crystal & case & theory & remark & result \\
\hline
SiO2 (amorphous, surface OH: 4.1 nm⁻²) & band of the bend of OH bonded to Si (mixed with the motion of the slab's own bonds; Si-O stretch of OH bonded to Si; the 2nd highest in wavenumber of 3 such; one mode per cell) at the reacting site before the step O-H* + Hf(NEtMe)4 → O-Hf(NEtMe)3* + HNEtMe, 1.5 nm² cell & PBEsol & not checked against measurements; one small patch, and a learned potential made the glass; less sure, as it couples to atoms that were held; rough, from few k-points & I_IR per cell (in-plane, x + y) 190 km/mol \\
otherwise H-covered Si(001)-2×1 & band of the rock of CH3 bonded to Ge (2 modes per cell) at the reacting site after the step SiH3CH3(g) → SiH3* + CH3* (at neighbouring atoms of two dimers in one row (bare Ge and bare Ge)), 2.4 nm² cell & r2SCAN+rVV10 & not checked against measurements; the product may have lower forms & infrared intensity per cell for polarization perpendicular to the surface 0.5 km/mol \\
AlN(0001), with OH on three in four of the top Al atoms and H2O on the rest & band of the bend of OH bonded to Al (mixed with the torsion of OH2 bonded to Al; Al-O stretch of OH bonded to Al; the lower in wavenumber of 2 such; 5 modes per cell), 1.0 nm² cell & r2SCAN+rVV10 & not checked against measurements; the slab has an unscreened polarization field; noisy force constants & infrared intensity per cell for polarization perpendicular to the surface 75 km/mol \\
(0001)-oriented β-Si3N4 with 6.0 NH2 and 6.0 NH surface species per nm² & band of the scissor of NH2 bonded to Si (5 modes per cell) at the reacting site before the step Ru(dmbd)(CO)3 → Ru(dmbd)(CO)2* + CO (dmbd = 2,3-dimethylbutadiene), 1.5 nm² cell & PBEsol & not checked against measurements & infrared intensity per cell for polarization perpendicular to the surface 150 km/mol \\
InGaZnO4 (amorphous, surface OH: 6.9 nm⁻²) & band of the O-H stretch of weakly hydrogen-bonded OH bonded to Ga (one mode per cell) at the reacting site before the step O-H* + TiCl4 → O-TiCl3* + HCl, 1.2 nm² cell & PBEsol & not checked against measurements; one small patch, and a learned potential made the glass; rough, from few k-points & I_IR per cell (in-plane, x + y) 420 km/mol \\
(-111) facet of monoclinic HfO2 hydroxylated to 2.3 terminal and 2.3 bridging OH sites per nm² & band of the umbrella of CH3 bonded to In (2 modes per cell) at the reacting site after the step O-H* + InMe3 → O-InMe2* + CH4, 1.3 nm² cell & PBEsol & not checked against measurements; another conformer than in r2SCAN+rVV10; noisy force constants; the product may have lower forms & infrared intensity per cell for polarization perpendicular to the surface 2.8 km/mol \\
cubic (zinc-blende) ZnS(110) with H2S adsorbed two-thirds molecularly and one-third dissociatively as SH and H, at one molecule per surface Zn site & band of the free S-H stretch of weakly hydrogen-bonded SH2 bonded to Zn (one mode per cell) at the reacting site after the step S-H* + HfCl4 → S-HfCl3* + HCl, 1.2 nm² cell & PBEsol & not checked against measurements; the product may have lower forms & infrared intensity per cell for polarization perpendicular to the surface 0.3 km/mol \\
clean Ru(0001) & band of the skeletal bend at N bonded to two C and two Ru (mixed with the rock of CH3 bonded to N; symmetric Ru-N stretch of N bonded to two C and two Ru; the highest in wavenumber of 3 such; one mode per cell) at the reacting site before the step NMe2* → NMe* + CH3* (earlier: NMe2 is adsorbed alone), 1.0 nm² cell & PBEsol & not checked against measurements & infrared intensity per cell for polarization perpendicular to the surface 0.2 km/mol \\
hydroxylated α-Al2O3(0001) with a bridging OH density of 15.3 nm⁻² & band of the O-H stretch of hydrogen-bonded OH bonded to two Al (2 modes per cell) at the reacting site after the step O-SiMe3* + TiCl4 → O-TiCl3* + SiMe3Cl (earlier: SiMe3(NMe2) binds at O-H and loses NMe2 as HNMe2), 1.4 nm² cell & PBEsol & not checked against measurements; the product may have lower forms; rough, from few k-points & I_IR per cell (in-plane, x + y) 880 km/mol \\
p(2×2) buckled-dimer reconstruction of clean Ge(100) & band of the skeletal bend at N bonded to two C, Ge and Hf (mixed with the Ge-N stretch of N bonded to two C, Ge and Hf; skeletal bend at Hf bonded to two Ge and three N; the 2nd highest in wavenumber of 3 such; 3 modes per cell) at the reacting site after the step Hf(NEtMe)4 → Hf(NEtMe)3* + NEtMe*, 1.3 nm² cell & PBEsol & not checked against measurements; another conformer than in r2SCAN+rVV10; the product may have lower forms; rough, from few k-points & I_IR per cell (in-plane, x + y) 250 km/mol \\
hydroxylated bixbyite Y2O3(111), with 3.1 bridging OH per nm² & band of the O-H stretch of OH bonded to three Y (one mode per cell) at the reacting site before the step O-H* + SiMe3(NMe2) → O-SiMe3* + HNMe2, 1.9 nm² cell & r2SCAN+rVV10 & not checked against measurements & infrared intensity per cell for polarization perpendicular to the surface 6.1 km/mol \\
clean GaN(10-10) & band of the torsion of CH3 bonded to N (one mode per cell) at the reacting site after the step Hf(NMe2)4 → Hf(NMe2)3* + NMe2*, 1.0 nm² cell & r2SCAN+rVV10 & not checked against measurements; the product may have lower forms & infrared intensity per cell for polarization perpendicular to the surface 0.0 km/mol \\
clean Mo(110) & band of the rock of CH3 bonded to C (mixed with the twist of CH2 bonded to C and three Mo; the lower in wavenumber of 2 such; one mode per cell) at the reacting site before the step Et* → CH2=CH2* + H* (earlier: Et is adsorbed alone), 1.1 nm² cell & PBEsol & not checked against measurements & infrared intensity per cell for polarization perpendicular to the surface 0.0 km/mol \\
clean Ir(111) & band of the C-C stretch of CH3 bonded to C (mixed with the antisymmetric deformation of CH3 bonded to C; one mode per cell) at the reacting site after the step Pt(MeCp)Me3 → Pt(MeCp)Me2* + Me*, 1.0 nm² cell & PBEsol & not checked against measurements; other bonds also changed, which the equation doesn't show; the product may have lower forms & infrared intensity per cell for polarization perpendicular to the surface 5.4 km/mol \\
clean Rh(111) & band of the C-O stretch of CO bonded to Ni (one mode per cell) at the reacting site after the step Ni(CO)4 → Ni(CO)3* + CO*, 1.0 nm² cell & PBEsol & not checked against measurements; the product may have lower forms & infrared intensity per cell for polarization perpendicular to the surface 430 km/mol \\